Compound, Space group, Case, Method, Remark, Result
TiN, Fm-3m, "freestanding 1.91-nm-thick (100)-oriented thin film, conduction along [001] at 300 K, 9 atomic planes thick", PBEsol on rescaled r2SCAN geometries, not checked against measurements, ballistic conductance per width (Fermi level shifted by -0.2 eV) 24.8 G₀/nm; ballistic conductance per width (Fermi level shifted by -0.1 eV) 26.1 G₀/nm; ballistic conductance per width (Fermi level shifted by +0.1 eV) 27.4 G₀/nm; ballistic conductance per width (Fermi level shifted by +0.2 eV) 28.7 G₀/nm
IrAl, Pm-3m, "free-standing 3.03 nm thick (111) film, 35 atomic layers, both faces Al-terminated, 300 K, current along [1-21]", r²SCAN, not checked against measurements, ballistic conductance per width (Fermi level shifted by -0.2 eV) 13.3 G₀/nm; ballistic conductance per width (Fermi level shifted by -0.1 eV) 12.2 G₀/nm; ballistic conductance per width (Fermi level shifted by +0.1 eV) 11.7 G₀/nm; ballistic conductance per width (Fermi level shifted by +0.2 eV) 11.4 G₀/nm
Ir, Fm-3m, "freestanding 0.77-nm-thick (100)-oriented thin film, 4-atomic-layer slab, ordered F adsorption on the top side at a coverage of 6.7 × 10¹⁴ atoms/cm², conduction along [001] at 300 K", PBEsol + non-self-consistent spin-orbit coupling on rescaled r2SCAN geometries, not checked against measurements, ballistic conductance per width 13.5 G₀/nm; ballistic conductance per cross-sectional area 1.37 ×10¹⁵ S/m²; ratio to the bulk's ballistic conductance per area 0.701; ratio to the bulk's conductivity (at the same constant relaxation time) 0.365; ratio to the clean film's ballistic conductance (along the same crystal direction) 0.742
Rh, Fm-3m, "freestanding 0.67-nm-thick (110)-oriented thin film, 5-atomic-layer slab, ordered Cl adsorption on the top side at a coverage of 9.8 × 10¹⁴ atoms/cm², conduction along [001] at 300 K", r²SCAN, "not checked against measurements; magnetic here, unlike the bulk, perhaps spuriously; functionals differ widely on its moments; the adsorbed atoms are so close that they probably repel and overlap", ballistic conductance per width 11.4 G₀/nm; ballistic conductance per cross-sectional area 1.31 ×10¹⁵ S/m²; ratio to the bulk's ballistic conductance per area 0.551; ratio to the bulk's conductivity (at the same constant relaxation time) 0.277; share of the ballistic conductance in the majority spin channel 53 %; ratio to the clean film's ballistic conductance (along the same crystal direction) 0.843
Pt, Fm-3m, "freestanding 0.78-nm-thick (100)-oriented thin film, conduction along [011] at 300 K, 4 atomic planes thick", PBEsol + non-self-consistent spin-orbit coupling, not checked against measurements, ballistic conductance per width 12.0 G₀/nm; ballistic conductance per cross-sectional area 1.19 ×10¹⁵ S/m²; ratio to the bulk's ballistic conductance per area 0.674; ratio to the bulk's conductivity (at the same constant relaxation time) 0.460
Ta, Im-3m, "freestanding 0.7-nm-thick (110)-oriented thin film, 3-atomic-layer slab, ordered O adsorption on the top side at a coverage of 6.5 × 10¹⁴ atoms/cm², conduction along [1-1-1] at 300 K", RPBE on rescaled r2SCAN geometries, not checked against measurements, ballistic conductance per width (Fermi level shifted by -0.2 eV) 7.70 G₀/nm; ballistic conductance per width (Fermi level shifted by -0.1 eV) 8.05 G₀/nm; ballistic conductance per width (Fermi level shifted by +0.1 eV) 8.22 G₀/nm; ballistic conductance per width (Fermi level shifted by +0.2 eV) 8.49 G₀/nm
NiAl, Pm-3m, "freestanding 1.07-nm-thick (111)-oriented thin film, 13 atomic layers thick, Al-terminated top and bottom, top side covered with 7.1 ordered O adatoms per nm², current in the [10-1] direction at 300 K", RPBE on rescaled r2SCAN geometries, not checked against measurements, ballistic conductance per width (Fermi level shifted by -0.2 eV) 8.41 G₀/nm; ballistic conductance per width (Fermi level shifted by -0.1 eV) 8.19 G₀/nm; ballistic conductance per width (Fermi level shifted by +0.1 eV) 7.26 G₀/nm; ballistic conductance per width (Fermi level shifted by +0.2 eV) 7.55 G₀/nm
MoSi2, I4/mmm, "freestanding 1.13-nm-thick (110)-oriented thin film, 5-atomic-layer slab, ordered F adsorption on the top side at a coverage of 5.6 × 10¹⁴ atoms/cm², conduction along [1-10] at 300 K", PBEsol on rescaled r2SCAN geometries, not checked against measurements, ballistic conductance per width (Fermi level shifted by -0.2 eV) 6.89 G₀/nm; ballistic conductance per width (Fermi level shifted by -0.1 eV) 4.75 G₀/nm; ballistic conductance per width (Fermi level shifted by +0.1 eV) 4.31 G₀/nm; ballistic conductance per width (Fermi level shifted by +0.2 eV) 5.18 G₀/nm
RuAl, Pm-3m, "free-standing 2.95 nm thick (110) film, 14 atomic layers, with 7.9 N atoms/nm² adsorbed in an ordered layer on the top face, 300 K, current along [001]", PBEsol on rescaled r2SCAN geometries, not checked against measurements; functionals differ widely on its moments, ballistic conductance per width (Fermi level shifted by -0.2 eV) 43.5 G₀/nm; ballistic conductance per width (Fermi level shifted by -0.1 eV) 44.2 G₀/nm; ballistic conductance per width (Fermi level shifted by +0.1 eV) 38.0 G₀/nm; ballistic conductance per width (Fermi level shifted by +0.2 eV) 34.5 G₀/nm
RhSi, P2_13, "freestanding 0.81-nm-thick (111)-oriented thin film, Rh-terminated upper face with the next Si layer 0.81 Å below the cut, dissimilar lower face, 12 atomic layers, I ∥ [10-1] at 300 K", RPBE on rescaled r2SCAN geometries, not checked against measurements; very sensitive to the Fermi level, ballistic conductance per width (Fermi level shifted by -0.2 eV) 2.75 G₀/nm; ballistic conductance per width (Fermi level shifted by -0.1 eV) 3.61 G₀/nm; ballistic conductance per width (Fermi level shifted by +0.1 eV) 1.03 G₀/nm; ballistic conductance per width (Fermi level shifted by +0.2 eV) 0.150 G₀/nm
Mo, Im-3m, "free-standing 1.78 nm thick (110) film, 8 atomic layers, with 7.1 N atoms/nm² adsorbed in an ordered layer on the top face, 300 K, current along [001]", RPBE on rescaled r2SCAN geometries, not checked against measurements, ballistic conductance per width (Fermi level shifted by -0.2 eV) 21.4 G₀/nm; ballistic conductance per width (Fermi level shifted by -0.1 eV) 21.2 G₀/nm; ballistic conductance per width (Fermi level shifted by +0.1 eV) 20.3 G₀/nm; ballistic conductance per width (Fermi level shifted by +0.2 eV) 21.8 G₀/nm
CoSi, P2_13, "freestanding 0.62-nm-thick (110)-oriented thin film, 12 layers of atoms, both sides ending in Si and cut 0.58 Å out from the next Co/Si plane, temperature 300 K, conduction along [001]", RPBE on rescaled r2SCAN geometries, not checked against measurements; functionals differ widely on its moments, ballistic conductance per width 2.90 G₀/nm; ballistic conductance per cross-sectional area 0.356 ×10¹⁵ S/m²; ratio to the bulk's ballistic conductance per area 4.73; ratio to the bulk's conductivity (at the same constant relaxation time) 4.87; share of the ballistic conductance in the majority spin channel 50 %
Ru, P63/mmc, "free-standing 1.88 nm thick (10-10) film, 16 atomic layers, both faces Ru-terminated and cut 0.78 Å above the next layer, 300 K, current along [1-210]", r²SCAN, "not checked against measurements; magnetic here, unlike the bulk, perhaps spuriously; functionals differ widely on its moments", ballistic conductance per width (Fermi level shifted by -0.2 eV) 32.0 G₀/nm; ballistic conductance per width (Fermi level shifted by -0.1 eV) 32.2 G₀/nm; ballistic conductance per width (Fermi level shifted by +0.1 eV) 30.7 G₀/nm; ballistic conductance per width (Fermi level shifted by +0.2 eV) 30.5 G₀/nm
CoSi2, Fm-3m, "free-standing 0.61 nm thick (111) film, 6 atomic layers, both faces Si-terminated and cut 0.77 Å above the next Co layer, with 8.2 N atoms/nm² adsorbed in an ordered layer on the top face, 300 K, current along [1-21]", RPBE on rescaled r2SCAN geometries, not checked against measurements, ballistic conductance per width (Fermi level shifted by -0.2 eV) 6.10 G₀/nm; ballistic conductance per width (Fermi level shifted by -0.1 eV) 5.72 G₀/nm; ballistic conductance per width (Fermi level shifted by +0.1 eV) 4.60 G₀/nm; ballistic conductance per width (Fermi level shifted by +0.2 eV) 3.85 G₀/nm
Al3Sc, Pm-3m, "freestanding 4.95-nm-thick (111)-oriented thin film, conduction along [1-21] at 300 K, 21 atomic planes thick", RPBE on rescaled r2SCAN geometries, not checked against measurements, ballistic conductance per width (Fermi level shifted by -0.2 eV) 27.5 G₀/nm; ballistic conductance per width (Fermi level shifted by -0.1 eV) 25.7 G₀/nm; ballistic conductance per width (Fermi level shifted by +0.1 eV) 24.6 G₀/nm; ballistic conductance per width (Fermi level shifted by +0.2 eV) 24.6 G₀/nm
Cu, Fm-3m, "freestanding 1.86-nm-thick (111)-oriented thin film, 9-atomic-layer slab, ordered O adsorption on the top side at a coverage of 9 × 10¹⁴ atoms/cm², conduction along [10-1] at 300 K", PBEsol on rescaled r2SCAN geometries, not checked against measurements; functionals differ widely on its moments, ballistic conductance per width (Fermi level shifted by -0.2 eV) 19.2 G₀/nm; ballistic conductance per width (Fermi level shifted by -0.1 eV) 20.3 G₀/nm; ballistic conductance per width (Fermi level shifted by +0.1 eV) 19.8 G₀/nm; ballistic conductance per width (Fermi level shifted by +0.2 eV) 19.6 G₀/nm
MoP, P-6m2, "free-standing 1.12 nm thick (10-10) film, 8 atomic layers, unlike faces with the top one P-terminated, with 9.7 H atoms/nm² adsorbed in an ordered layer on the top face, 300 K, current along [1-210]", PBEsol + non-self-consistent spin-orbit coupling on rescaled r2SCAN geometries, not checked against measurements, ballistic conductance per width (Fermi level shifted by -0.2 eV) 8.16 G₀/nm; ballistic conductance per width (Fermi level shifted by -0.1 eV) 7.95 G₀/nm; ballistic conductance per width (Fermi level shifted by +0.1 eV) 7.51 G₀/nm; ballistic conductance per width (Fermi level shifted by +0.2 eV) 7.91 G₀/nm
PtAl, P2_13, "freestanding 1.22-nm-thick (100)-oriented thin film, slab of 10 atomic layers ending in Al/Pt on each side, both truncated 0.92 Å above the next Al/Pt plane, 300 K, current flow along the in-plane <100> axis of lower conductance", RPBE on rescaled r2SCAN geometries, not checked against measurements, ballistic conductance per width 5.10 G₀/nm; ballistic conductance per cross-sectional area 0.320 ×10¹⁵ S/m²; ratio to the bulk's ballistic conductance per area 1.38; ratio to the bulk's conductivity (at the same constant relaxation time) 1.40
CoAl, Pm-3m, "freestanding 0.41-nm-thick (111)-oriented thin film, 5-atomic-layer slab, Al termination on both surfaces, 300 K, current ∥ [10-1]", RPBE on rescaled PBEsol geometries, not checked against measurements, ballistic conductance per width 4.85 G₀/nm; ballistic conductance per cross-sectional area 0.907 ×10¹⁵ S/m²; ratio to the bulk's ballistic conductance per area 2.17; ratio to the bulk's conductivity (at the same constant relaxation time) 1.20
TaAs, I4_1md, "freestanding 1.76-nm-thick (001)-oriented thin film, asymmetric slab of 12 atomic layers, Ta-terminated top surface, 300 K, transport along the higher-conductivity in-plane <100> direction", r²SCAN, "not checked against measurements; magnetic here, unlike the bulk, perhaps spuriously", ballistic conductance per width (Fermi level shifted by -0.2 eV) 7.83 G₀/nm; ballistic conductance per width (Fermi level shifted by -0.1 eV) 6.44 G₀/nm; ballistic conductance per width (Fermi level shifted by +0.1 eV) 5.04 G₀/nm; ballistic conductance per width (Fermi level shifted by +0.2 eV) 4.68 G₀/nm
TiSi2, Fddd, "freestanding 1.24-nm-thick (111)-oriented thin film, [10-1] transport at 300 K, thickness of 20 atomic layers, both outermost layers Si, each 0.28 Å from the subsurface Si layer as cut, lattice parameters ordered a < b < c", RPBE on rescaled r2SCAN geometries, not checked against measurements; partly reconstructed from the ideal cut, ballistic conductance per width (Fermi level shifted by -0.2 eV) 7.08 G₀/nm; ballistic conductance per width (Fermi level shifted by -0.1 eV) 6.58 G₀/nm; ballistic conductance per width (Fermi level shifted by +0.1 eV) 5.92 G₀/nm; ballistic conductance per width (Fermi level shifted by +0.2 eV) 5.48 G₀/nm
TaN, P-6m2, "freestanding 0.44-nm-thick (11-20)-oriented thin film, conduction along [0001] at 300 K, 3 atomic planes thick", PBEsol on rescaled r2SCAN geometries, not checked against measurements, ballistic conductance per width (Fermi level shifted by -0.2 eV) 6.28 G₀/nm; ballistic conductance per width (Fermi level shifted by -0.1 eV) 6.20 G₀/nm; ballistic conductance per width (Fermi level shifted by +0.1 eV) 6.18 G₀/nm; ballistic conductance per width (Fermi level shifted by +0.2 eV) 6.15 G₀/nm
W, Im-3m, "freestanding 0.46-nm-thick (111)-oriented thin film, conduction along [1-21] at 300 K, 5 atomic planes thick", r²SCAN, not checked against measurements; very sensitive to the Fermi level, ballistic conductance per width (Fermi level shifted by -0.2 eV) 4.21 G₀/nm; ballistic conductance per width (Fermi level shifted by -0.1 eV) 3.50 G₀/nm; ballistic conductance per width (Fermi level shifted by +0.1 eV) 1.49 G₀/nm; ballistic conductance per width (Fermi level shifted by +0.2 eV) 2.08 G₀/nm
NiSi2, Fm-3m, "freestanding 0.62-nm-thick (111)-oriented thin film, atomic layers: 6, termination: Si on Ni (both surfaces), as-cut outer layer spacing: 0.78 Å, adsorbate: H (ordered, top surface), coverage: 8 atoms/nm², temperature: 300 K, current direction: [1-21]", r²SCAN, "not checked against measurements; magnetic here, unlike the bulk, perhaps spuriously", ballistic conductance per width (Fermi level shifted by -0.2 eV) 5.35 G₀/nm; ballistic conductance per width (Fermi level shifted by -0.1 eV) 4.68 G₀/nm; ballistic conductance per width (Fermi level shifted by +0.1 eV) 4.35 G₀/nm; ballistic conductance per width (Fermi level shifted by +0.2 eV) 3.96 G₀/nm